formula & system & method & remark & net Rh growth per cycle at 200 °C [atoms/nm²] \\
\hline
thermal atomic layer deposition of Rh on Rh(100) using CpRh(CO)2 and H$_{2}$O & doses: 10 Pa for 2 s then 100 Pa for 10 s, with 5 s purges & a mean-field microkinetic model on rev-vdW-DF2 (worse than guessing on published processes) & this model missed its lab check; the precursor already loosens a ligand as it lands; the model has no sink for the precursor's carbon, so any that stays limits growth; saturation is unsure, as dense layers rebuild the surface; no growth of Rh, with solid C favoured; that may be false, as this functional puts deposition too far uphill; not yet steady & 0.00 \\